Simulation summary

crystal & space group & case & method & remark & result \\
\hline
NTa & P-6m2 & structure type WC, shear plane (0001), shear direction [2-1-10], other σij = 0 & r²SCAN & past the first instability in r2SCAN & deformation energy (17.5% strain in shear) 231.6 meV atom⁻¹; deformation energy (21% strain in shear) 318.4 meV atom⁻¹; deformation energy (24.5% strain in shear) 410.0 meV atom⁻¹; deformation energy (28% strain in shear) 502.4 meV atom⁻¹; deformation energy (31.5% strain in shear) 589.0 meV atom⁻¹ \\
near-interface Si vacancy at SiO₂ on Si(001) (model 3) & - & 8.8 Å into the Si from interface 2, Si coordination 4 & HSE06 & one site in one model; the defect moves or rebonds away from this site; this method missed its lab check & (0/-1) charge transition level above the Si VBM 0.74 eV; energy from the 0/-1 defect level up to the conduction band minimum of silicon 0.39 eV; trap energy ET − EV for the 0/-1 transition, with respect to the a-SiO₂ valence band 4.90 eV; (0/-1) charge transition level below the CBM of amorphous SiO₂ 2.57 eV \\
the reaction chd* → cyclo[CH2CHCHCHCHCH]* + H* on Ru(0001) precovered with 9.8 O per nm² & - & 1.02 nm² cell, chd: 1,3-cyclohexadiene & r2SCAN+rVV10//rev-vdW-DF2 & the same calculation in rev-vdW-DF2 missed its lab check on clean surfaces' barriers; any barrier to entering the layer is left out & transition-state energy referenced to the vapour-phase reactant -1.67 eV \\
silicon (100)-(2×1) surface, dimer dangling bonds each saturated by one H & - & reaction Si-H* + MoOCl4 → Si-MoOCl3* + HCl (ligand exchange on a hydrogen-ended surface), surface supercell of 1.18 nm² & transition-state theory on r2SCAN+rVV10 & not checked against measurements; a higher saddle may lie on the way; a more strongly bound state lies off this path; the path was followed in a higher electronic state & log10 of the rate constant in s⁻¹ from the adsorbed state at 100 °C -1.5; log10 of the rate constant in s⁻¹ from the adsorbed state at 200 °C 1.4; log10 of the rate constant in s⁻¹ from the adsorbed state at 300 °C 3.3; log10 of the rate constant in s⁻¹ from the adsorbed state at 400 °C 4.7 \\